Simulation summary

At the r²SCAN+SOC level, a thin film exposing the (100) face of La2ScGe2 (~8 Å thick, indexed on the ordered crystal's axes, outermost La replaced by Ce) shows a net moment of 0.40 μB/atom.

According to SOGGA, Ni substituting for Pd (NiPd) (next to 4 In, 6 Pd and 4 Zn) in Pd3ZnIn2 (P4/mmm) (1-in-12 replacement) has a density of states within about 0.4 eV of the Fermi level of 0.398 states/eV per atom.

At the PBEsol level, a (110)-oriented DyAu2In surface (Fm-3m) (9.8-Å-thick slab) shows a density of states within about 0.2 eV of the Fermi level of 2.162 states/eV per atom, a spin polarisation near the Fermi level of -75.44 % and a largest spin moment on one atom of 4.664 μB.

According to LAK, neutral Ti on the Hf site (TiHf) in HfTiGe (P4/nmm) (24-atom supercell) has a density of states within about 0.4 eV of the Fermi level of 0.726 states/eV per atom.